DFT results

hexagonal intermetallic LiHg3 in #194, (0001) face, 9.6 Å film by PBEsol (remark: doubtful) -> D(E) averaged from about 0.2 eV below to about 0.2 eV above EF 0.464 states/eV per atom